Simulation summary

Task: estimate the r2SCAN molecular dynamics result for one impact of a neutral 50 eV Ar atom on GaN(0001) with 0.75 ML Cl (three per four top-layer Ga atoms) (normal-incidence trajectory aimed 0.1 Å off the highest atom (Cl), 0.13 Å from Cl at height 2.1 Å above the top and 0.40 Å from top-level Ga, slab at 0 K, depths from the highest host atom, positive downward) (remark: one trajectory, not a mean).
Answer: instantaneous slab kinetic energy (t = 42.9 fs) 35.93 eV, instantaneous slab kinetic energy (t = 62.2 fs) 27.41 eV, instantaneous slab kinetic energy (t = 82.4 fs) 23.46 eV, instantaneous slab kinetic energy (t = 103.3 fs) 16.19 eV, instantaneous slab kinetic energy (t = 124.3 fs) 15.59 eV and instantaneous slab kinetic energy (t = 165.5 fs) 15.32 eV

Q: What does DFT (PBEsol) give for the band of the wag of NH2 bonded to Hf (mixed with the torsion of NH2 bonded to Hf; one mode per cell) at the reacting site after the step N-HfCl2(NH2)* + NH3 → N-HfCl(NH2)2* + HCl (earlier: HfCl4 binds at N-H and loses Cl as HCl, then NH3 replaces the grafted group's Cl with NH2, releasing HCl) on β-Si3N4(0001) with NH2 and NH coverages of 6.0 and 6.0 nm⁻² (lateral cell size 1.5 nm²) (remark: not checked against measurements; the product may have lower forms; less sure, as it couples to atoms that were held; rough, from few k-points)?
A: The sum of the two in-plane components of the infrared intensity per cell is 9.9 km/mol.

Task: estimate the r2SCAN+rVV10 result for polar orthorhombic (Pca21) Hf0.5Zr0.5O2 with Y on 12.5% of the cation sites and F on 6.25% of the anion sites (zero stress, one Hf14Zr14Y4O60F4 SQS supercell, coherent switching, oxygen moving across the cation planes, Pbcm pathway) (remark: this method missed its lab check; real films switch at far lower fields).
Answer: homogeneous-switching coercive field from the path's steepest slope, forward 15.5 MV/cm and theoretical intrinsic coercivity from the steepest slope of the polarization-reversal path, backward 14.9 MV/cm

Q: What does r2SCAN+rVV10//rev-vdW-DF2 give for the reaction Ru(acac)2(CO)2* + O* → Ru(acac)2(CO)* + CO2* on Ru(10-11) (acac: acetylacetonate) (remark: this method puts whole depositions too far uphill)?
A: The reaction energy for separately adsorbed reactants and products is 0.30 eV.

Task: estimate the r2SCAN meta-GGA result for a Mo interstitial in alpha-aluminum oxide (total spin moment of 3 μB in the +3 charge state and 2 μB in the +2 charge state) (remark: the same atoms are lower as another defect; such values missed their lab check).
Answer: emission FWHM at 0 K for electron capture in charge state +3 0.74 eV

Task: estimate the LAK on r2SCAN geometries result for a Zn atom (bonded to 5 O at 1.95 to 2.31 Å) in amorphous indium gallium zinc oxide with an atomic ratio of In:Ga:Zn = 2:1:3 (defect-free quenched configuration #6) (remark: such values missed their lab check; a learned potential made the glass).
Answer: C_Q (e²qQ/h) of ⁶⁷Zn 26.1 MHz

Q: What does r2SCAN+rVV10 give for the band of the O-H stretch of weakly hydrogen-bonded OH bonded to two Hf (the higher in wavenumber of 2 such; one mode per cell) at the reacting site after the step O-H* + (O)2HfCl2* → (O)3HfCl* + HCl (earlier: HfCl4 binds at O-H and loses Cl as HCl, then the grafted group loses Cl as HCl to another O-H; one surface proton had also moved) on hydroxylated monoclinic HfO2(001) (bridging OH density 7.6 nm⁻²) (lateral cell size 1.1 nm²) (remark: not checked against measurements; the product may have lower forms)?
A: The infrared band strength per cell for out-of-plane polarisation is 22 km/mol.

Task: estimate the DD-PBE0 on HSE06 geometries result for substitutional Pd on the Zr site in monoclinic zirconium dioxide (charge -3, spin 1/2, about C1 symmetry, nucleus: Zr with 7 O at 1.96 to 2.31 Å, 3.69 Å from the atom with the most spin) (remark: hardly checked against measurements for such a metal; the isotropic part is numerically unsure by about 3 MHz; the isotropic part lacks core polarization).
Answer: ⁹¹Zr isotropic hyperfine coupling constant -2.20 MHz

Q: What does r2SCAN ΔSCF give for an oxygen divacancy in zircon-type hafnium orthosilicate (charge +2, atom: Hf with 6 O at 2.09 to 2.15 Å, 2.4 Å from the defect) (remark: such values missed their lab check, which had only other elements; the frozen core may make Hf's shifts 10 to 20% too large)?
A: The EB(Hf 4f) − EB(Hf 4f, perfect crystal) is 0.73 eV, the initial-state Hf 4f binding-energy shift with respect to the pristine crystal is 0.82 eV and the screening contribution to the Hf 4f binding-energy shift with respect to the pristine crystal is -0.09 eV.

Q: What does r2SCAN meta-GGA give for substitutional Nb on the Mo site in molybdenum phosphide (space group P-6m2) (remark: not checked against measurements)?
A: The solution energy of Nb relative to bulk Nb and bulk Mo is -0.62 eV.

Q: What does HISS give for chlorine incorporated in place of oxygen in an amorphous In-Ga-O network (In-to-Ga ratio of 2 to 1) (in place of an O atom that was bonded to two Ga (1.87, 1.89 Å) and two In (2.41, 2.47 Å)) (remark: a learned potential made the glass; not checked against measurements; one site in one model; includes a lasting rearrangement of the glass)?
A: The ΔE_rxn of O vacancy filling (½Cl2 reference, charge 0 → +1, EF = EC, negative when favored) is -2.51 eV and the ΔE_rxn of O vacancy filling (½Cl2 reference, charge +2 → +1, EF = EC, negative when favored) is -2.66 eV.

Task: estimate the rev-vdW-DF2 result for the reaction Cu(acac)2* → Cu(acac)* + acac* on Al-terminated θ-CuAl2(001) precovered with 1.1 acac per nm² (1.83 nm² cell, acac: acetylacetonate) (remark: this method missed its lab check on clean surfaces' barriers; the saddle has no imaginary mode on a rigid slab).
Answer: apparent activation energy relative to the gas-phase reactant -4.75 eV

Q: What does rev-vdW-DF2 give for Ru substituting for one Si atom in the top layer of Si/Ti-terminated Ti5Si3(0001) (remark: this method missed its lab check on pure metals)?
A: The formation energy of substitutional Ru on the Si site (referenced to the elemental solids) is 1.16 eV.

Task: estimate the r2SCAN on r2SCAN+rVV10 geometries result for a surface Mo atom (bonded to O and 10 Mo, and to N of the adsorbate; 1.0 Å below the adsorbate-free surface's top heavy atom) beside intact adsorbed Ti(NMe2)4 on Mo(110), with half a layer of O in threefold hollows (2×1) (coverage 0.89 per nm²) (remark: at best metastable, as a reacted form is lower).
Answer: net Bader charge of the molybdenum atom in the ground state 0.56 e and Bader atomic charge q(Mo) in the core-hole final state, hole charge counted 0.12 e

Task: estimate the harmonic transition-state theory on optB88-vdW//rev-vdW-DF2 result for the reaction Al(EtCp)Cl2* → AlCl2* + (EtCp)* on Al-terminated NiAl(100) (remark: the same calculation in rev-vdW-DF2 missed its lab check on barriers; an adsorbate's ring lies on the surface, and has nearly left its metal).
Answer: base-10 logarithm of the forward reaction rate constant in s⁻¹ at 200 °C 12.3, base-10 logarithm of the forward reaction rate constant in s⁻¹ at 300 °C 12.4 and base-10 logarithm of the forward reaction rate constant in s⁻¹ at 400 °C 12.4

Task: estimate the DD-r2SCAN result for the Al self-interstitial in wurtzite aluminum nitride (space group P6_3mc) (total spin moment of 0 μB in the +1 charge state and 1 μB in the 0 charge state).
Answer: mass-weighted structural difference ΔQ = (Σ mi ΔR_i²)^½ between charge states +1 and 0 2.56 amu^½ Å and maximum atomic displacement between charge states +1 and 0 0.37 Å

Q: What does r2SCAN+rVV10 give for the reaction Si-H* + Ti(NMe2)4 → Si-NMe2* + TiH(NMe2)3 (ligand's swap with surface hydrogen) on Si(100)-2×1 fully terminated by H–Si–Si–H dimers (periodic cell with a 1.18 nm² cross section) (remark: not checked against measurements)?
A: The energy of adsorption of the unreacted species (exothermic taken as negative) is -0.67 eV, the final-state energy with the by-product desorbed, referenced to the isolated reactants is 0.47 eV, the energy change on going from infinitely separated reactants to surface-bound products, before any desorb is -0.15 eV and the ΔE_des (gaseous product) is 0.62 eV.

Task: estimate the r2SCAN meta-GGA result for an O atom (bonded to 2 In and 1 Ga; 2.96 Å from the defect) at an O vacancy with one H 2.6 Å away (charge -1; as H on metal; the missing O was bonded to 2 In and 2 Zn; the metals nearest to the vacant site are In at 1.6 Å, In at 2.0 Å, Zn at 2.2 Å, Zn at 2.3 Å and Ga at 3.4 Å) in InGaZnO4 in a low-density amorphous state at 5.24 g/cm³ (remark: such values missed their lab check; a learned potential made the glass; metals trap two of the electrons, and in HSE06 such forms are almost never as stable as charge +1).
Answer: oxygen-17 quadrupolar coupling C_Q 4.86 MHz and quadrupolar asymmetry parameter ηQ 0.63

Q: What does r2SCAN meta-GGA give for HfO2 (orthorhombic, Pca21, polar) with 3.12% of the anions replaced by S (0 GPa, relaxed Hf32O62S2 supercell, single domain, 1-axis on the long axis, 3-axis on the polarization vector as defined from cubic fluorite) (remark: not checked against measurements)?
A: The piezoelectric charge constant d33 is -2.3 pm/V, the piezoelectric charge constant d31 is -2.8 pm/V, the piezoelectric charge constant d32 is -2.1 pm/V, the piezoelectric charge constant d15 is -2.7 pm/V, the piezoelectric charge constant d24 is 8.0 pm/V and the film piezoelectric modulus d33,f under substrate clamping, along c is -3.81 pm/V.

Q: What does DD-r2SCAN give for substitutional Mo on the Ga site in beta-gallium(III) oxide (on Ga bonded to 6 O at 2.00 Å on average, magnetization 2 μB per cell at charge +1 and 3 μB per cell at charge 0)?
A: The (+/0) level relative to the valence band maximum is 3.63 eV and the (+/0) level's depth below the conduction band minimum is 1.91 eV.

Task: estimate the HSE06 hybrid DFT result for Ti on Si's site with added H near the interface of Si4O5N2 on Si(001) (3.1 Å into the Si from interface 1) (remark: one site in one model; not checked against measurements).
Answer: ΔE_rxn for passivation (ref. molecular H2, EF at Si midgap, neg. = exothermic) 0.13 eV

Q: What does HSE06 ΔSCF on r2SCAN+rVV10 geometries give for an F atom (in C4F6; bonded to C; F-C 1.31 Å; one of 3 alike) of reacted hexafluorobutadiene (turned into C5H3F6 (with CH3 from the slab, on Si)) on α-cristobalite SiO2(101) slab with 4.9 Si-bound CH3 per nm² of surface (surface coverage 0.61 nm⁻²) (remark: not checked against measurements; other products may be lower)?
A: The F 1s core-electron binding-energy shift relative to molecular C4F6 in the gas phase, F bound to C, mean over 6 atoms is -1.10 eV.

Q: What does RPBE//rev-vdW-DF2 give for the reaction Co(iPr-dad)2* → Co(CH3CH(CH3)NCHCNCH(CH3)CH3)(iPr-dad)* + H* on Co/Si-terminated CoSi(100) precovered with 0.6 iPr-dad per nm² (1.56 nm² cell, iPr-dad: 1,4-diisopropyl-1,4-diazabutadiene) (remark: the reactant is unbound in this method, so this means little)?
A: The transition-state energy relative to the adsorbed reactant is 0.47 eV.

Task: estimate the r2SCAN+rVV10 result for a ferroelectric Pca2_1 Hf0.5Zr0.5O2(001) film sandwiched between W(110) electrodes under short-circuit conditions (thickness 8 cation planes, ordered alloy, bcc W electrodes strained onto the film, abrupt single-domain, P with respect to cubic fluorite, polarized bottom→top, an extra O atom sitting between cation planes 3 and 4 counted from the bottom, one per 79 Å², no net cell charge, planes counted from the interface the polarization points away from) (remark: not checked against measurements).
Answer: layer-resolved density of states at EF for cation layer 1 0.10 per eV per cation, layer-resolved density of states at EF for cation layer 2 0.0054 per eV per cation, layer-resolved density of states at EF for cation layer 3 0.00027 per eV per cation, layer-resolved density of states at EF for cation layer 4 2e-05 per eV per cation, layer-resolved density of states at EF for cation layer 5 5.2e-05 per eV per cation and layer-resolved density of states at EF for cation layer 6 0.00062 per eV per cation